Compound  Space group  Theory  Result
monoclinic Rb3Ce2AcSe6  C2/m  HSE  calculated band gap 3.11 eV
cubic Cs2MnFe(CN)6  Fm-3m  r²SCAN  formation enthalpy -0.28 eV per atom
orthorhombic Sc2Pd5Ag  Pbam  r²SCAN  Sc-site V_zz -0.34 ×10²¹ V/m²; scandium electric field gradient (EFG) asymmetry parameter 0.29; absolute value of eQV_zz/h at the scandium nucleus 1.82 MHz; highest-frequency Sc NQR line 0.386 MHz; Ag-site V_zz -6.76 ×10²¹ V/m²; silver electric field gradient (EFG) asymmetry parameter 0.17
triclinic C14H18N4Se2  P-1  r2SCAN+rVV10  energy separation ΔE to the next valence band 0.00 eV
orthorhombic MgCd2S3  Cmc2_1  r²SCAN  elastic shear modulus 18.1 GPa; tensile modulus 49.4 GPa; Poisson coefficient 0.36; ρ_calc 3.91 g cm⁻³; bulk modulus 60.0 GPa; Ranganathan–Ostoja-Starzewski anisotropy index 0.12
cubic La2ZnSe4  Fd-3m  r2SCAN+rVV10  effective mass of electrons 0.24 m_e
rhombohedral C6H18B3Cl6N3Si3  R3c  r2SCAN+rVV10  11 component of the elastic stiffness tensor in Voigt notation 20.8 GPa; 12 component of the elastic stiffness tensor in Voigt notation 7.9 GPa; 13 component of the elastic stiffness tensor in Voigt notation 5.6 GPa; 33 component of the elastic stiffness tensor in Voigt notation 15.6 GPa; 44 component of the elastic stiffness tensor in Voigt notation 4.4 GPa; 14 component of the elastic stiffness tensor in Voigt notation 0.3 GPa
cubic Sc2AgZn  Fm-3m  r²SCAN  Sc 3d PDOS at E_F (states/eV/Sc atom) 0.98; Ag 4d PDOS at E_F (states/eV/Ag atom) 0.087; Zn 3d PDOS at E_F (states/eV/Zn atom) 0.011